Simulation summary

Cd₃HgSeTe₃ (P1, #1), Ag_Cd (site 3 of 3), 1 out of 12 by r²SCAN => lattice constant a 4.542 Å, lattice constant b 7.895 Å, lattice constant c 7.908 Å, mean distance from the doped site to its 4 nearest neighbours 2.727 Å, change in volume per atom -0.809 %
Hf₃TaAl₂C₂ (P3m1, #156), Y_Hf (site 2 of 3), 1 out of 12 by r²SCAN => lattice constant a 3.229 Å, lattice constant c 14.30 Å, mean distance from the doped site to its 3 nearest neighbours 2.413 Å, change in volume per atom 1.711 %
MnPtCuAl, film with its surfaces parallel to the (110) planes, roughly 11 angstroms thick by PBEsol => lattice constant a 4.239 Å, lattice constant b 5.995 Å, mean distance to the nearest neighbour 2.554 Å, height between the outermost atoms 8.707 Å
Ba₂Bi (I4/mmm, #139) by r²SCAN => lattice constant a 5.314 Å, lattice constant c 19.26 Å, density 5.905 g/cm³, mean distance to the nearest neighbour 3.627 Å, shortest distance between two atoms 3.586 Å
Ca2Pt3CuGa4 (P-4m2) by r²SCAN => lattice constant a 4.248 Å, lattice constant c 10.28 Å
Al₈PAs₃Sb₄ (R3m, #160) by r²SCAN => lattice constant a 4.174 Å, lattice constant c 82.02 Å
SrMg2Au4Al (R-3m) by r²SCAN => lattice constant a 4.523 Å, lattice constant c 28.03 Å
SnSb2Te4 (R-3m), Li substituting for Sn, 1 in 4 by r2SCAN+rVV10 => lattice constant a 4.297 Å, lattice constant c 41.50 Å, mean distance from the doped site to its 6 nearest neighbours 3.013 Å, change in volume per atom -3.013 %
alpha-MnS (Fm-3m) by r²SCAN => lattice constant a 5.222 Å, density 4.058 g/cm³, mean distance to the nearest neighbour 2.611 Å, mean distance from Mn to its 6 nearest neighbours 2.611 Å [experiment: a = 5.224 Å (face-centred cubic), density = 4.0546 g/cm³ (rock salt, 298 K, X-ray density)]
YMn₂Ga₂C (P4/mmm, #123) by r²SCAN => lattice constant a 4.027 Å, lattice constant c 5.535 Å
beta-MoB₂ (R-3m, #166), Ti_Mo, 1 out of 8 by r²SCAN => lattice constant a 3.009 Å, lattice constant c 20.93 Å, mean distance from the doped site to its 10 nearest neighbours 2.337 Å, change in volume per atom -0.051 %
NbRh₃Co₃Al (Amm2, #38) by r²SCAN => lattice constant a 4.198 Å, lattice constant b 5.331 Å, lattice constant c 9.175 Å, density 9.792 g/cm³, mean distance to the nearest neighbour 2.553 Å, mean distance from Nb to its 12 nearest neighbours 2.644 Å
Cs₃LaI₆ (P4₂/m, #84), Sr_La, 1 out of 4 by r²SCAN => lattice constant a 10.69 Å, lattice constant c 8.855 Å, mean distance from the doped site to its 6 nearest neighbours 3.255 Å, change in volume per atom -0.167 %
Nb₅Si₄ (P6₃/mcm, #193) by r²SCAN => lattice constant a 7.821 Å, lattice constant c 5.326 Å
MgCdZn₂O₄ (I-4, #82), N_O, 1 out of 16 by r²SCAN => lattice constant a 4.690 Å, lattice constant c 9.338 Å, mean distance from the doped site to its 4 nearest neighbours 2.050 Å, change in volume per atom 0.374 %
Ba₂AuSb (P4/mmm, #123), Sr_Ba, 25% Sr doping by r²SCAN => lattice constant a 5.756 Å, lattice constant c 4.143 Å, mean distance from the doped site to its 8 nearest neighbours 3.546 Å, change in volume per atom -3.174 %
B2 RuAl (Pm-3m), V substituting for Ru, 1 in 16 by r²SCAN => lattice constant a 2.988 Å, change in volume per atom 0.610 %
Al₂S₃ (I4₁md, #109), Te_S (3-fold site), 1 out of 24 by r²SCAN => lattice constant a 6.786 Å, lattice constant c 10.69 Å, mean distance from the doped site to its 3 nearest neighbours 2.612 Å, change in volume per atom 2.300 %
InGaP2 (R-3m), Cd substituting for In, 1 in 8 by r²SCAN => lattice constant a 3.974 Å, lattice constant c 40.34 Å, mean distance from the doped site to its 4 nearest neighbours 2.538 Å, change in volume per atom -0.564 %
Cs2IrCl4Br2 (I4/mmm), Al substituting for Ir, 1 in 4 by r²SCAN => lattice constant a 7.579 Å, lattice constant c 9.904 Å, mean distance from the doped site to its 6 nearest neighbours 2.410 Å, change in volume per atom 0.205 %
Y₄RuIr (C2/c, #15), Ta_Y (12-fold site), 1 out of 16 by r²SCAN => lattice constant a 8.983 Å, lattice constant b 13.00 Å, lattice constant c 6.234 Å, mean distance from the doped site to its 12 nearest neighbours 3.170 Å, change in volume per atom -1.664 %
La6SiP2S3 (C2/m) by r²SCAN => lattice constant a 18.55 Å, lattice constant b 4.265 Å, lattice constant c 8.507 Å
Ce₃AlC (R-3m, #166) by PBEsol => lattice constant a 6.869 Å, lattice constant c 8.409 Å
CdZn₂O₃ (Pm, #6), N_O (site 4 of 6), 4.17% N doping by r²SCAN => lattice constant a 5.809 Å, lattice constant b 3.295 Å, lattice constant c 8.239 Å, mean distance from the doped site to its 4 nearest neighbours 2.070 Å, change in volume per atom 0.071 %